{"formula": "amorphous SiO2 with 4.1 OH per nm²", "case": "reaction Ru(acac)2(CO)2 → Ru(acac)2(CO)* + CO (Ru(acac)2(CO)2 = bis(acetylacetonato)dicarbonylruthenium) at a full inhibitor layer of acetic acid (bound by AcOH + OH* → C2H3O2* + H2O; 3.4 per nm²), 1.45 nm² cell", "xc": "optB88-vdW//r²SCAN+rVV10", "remark": "not checked against measurements; an unconfirmed saddle; crowded by its periodic images; one patch of a glass that a learned potential made; the slab has a lower form", "reaction barrier from the adsorbed state [eV]": 2.16}